SCAN run on VTiSi2 [Pmmm] (remark: doubtful: it includes the strain energy of another functional's geometry) finished: E_form = -0.41 eV per atom
PBE+D3(BJ) run on In2SeS [P-6m2] finished: average volume per atom = 27.8 Å³/atom